DFT results

Formula  Space group  Case  Method  Average electron effective mass [m_e]
WMo3S8  Cmcm, orthorhombic  -  PBE+D3(BJ)  0.67
GeSiO4  C2, monoclinic  uniaxial strain ∥ [001]: +1.5%  r²SCAN  0.60